1. vysotskite (PdS), Cd_Pd (site 2 of 3), 1 in 16: vdW-DF3-opt1 (remark: doubtful: it includes the strain energy of another functional's geometry) substitution energy E_sub 0.19 eV
2. ordered InP0.5As0.5 [P3m1, No. 156], Te_P (site 3 of 4), 1 in 12: DFT (r2SCAN) (remark: doubtful) substitution energy E_sub 0.75 eV